Compound, Space group, Case, Theory, Remark, Substitution energy [eV]
TiMo2NbS8, "P3m1, No. 156", "Mo-site Sb (site 2 of 2), 1/6 substitution", SCAN, doubtful: it includes the strain energy of another functional's geometry, 4.79
GeSi5, "P-1, No. 2", "Ge-site C, 1/4 substitution", PET-OMat-S (machine-learned potential), -, 1.55
Cu3Se2, "Cmm2, No. 35", "Se-site I (8-fold site), 1/12 substitution", r2SCAN, doubtful: it includes the strain energy of another functional's geometry, 0.35
AlNbO4, Pbcn, "N substituting for O (next to 1 Al and 2 Nb), 1 in 32", PBE, doubtful: it includes the strain energy of another functional's geometry, 4.72
SnSi2Ge3, Cm, "C substituting for Ge (next to 2 Si and 2 Sn), under +2.4% of biaxial strain in the (001) plane, 1 in 15", PBEsol, doubtful: it includes the strain energy of another functional's geometry, 1.95
NbSiAs, "P4/nmm, No. 129", "As-site Pb, 1/8 substitution", PET-MAD-S 1.6 (machine-learned potential), -, 1.80
Ti4C3N, "Pm-3m, No. 221", "Ti-site Zr (next to 4 C and 2 N), 1/16 substitution", PET-OMat-S (machine-learned potential), -, 0.40
WSiC2, "P6_3mc, No. 186", "W-site Cr, 1/8 substitution", SevenNet-0 (machine-learned potential), -, -0.52
Li6CdTl5, "P3m1, No. 156", "Tl-site Ge (site 5 of 5), 1/15 substitution", PBE, -, -0.01
TaNbC2, "P4/mmm, No. 123", "Nb-site Hf, 1/8 substitution", SevenNet-l3i5 (machine-learned potential), -, -1.23
Ge5SiN8, R-3m, "B substituting for Ge (4-fold site), 1 in 10", PBEsol, -, 1.94
Mg2Cu3Zn, "R-3m, No. 166", "Zn-site Li, 1/4 substitution", PET-OMat-S (machine-learned potential), -, 0.44
Ga2TeSe, "R3m, No. 160", "Ga-site Cd (next to 1 Ga and 3 Se), 1/14 substitution", SevenNet-0+D3(BJ) (machine-learned potential), -, 0.32
MoReS2Te2, Imm2, "In substituting for Mo, 1 in 4", PBE, -, 1.70
HfSiC2, "P3m1, No. 156", "Si-site Al (site 3 of 3), 1/9 substitution", PET-OMat-S+D3(BJ) (machine-learned potential), -, 0.67
In2GaAsSb2, "P3m1, No. 156", "Sb-site Se (next to 1 Ga and 3 In), 1/12 substitution", PET-MAD-S 1.6 (machine-learned potential), -, -0.67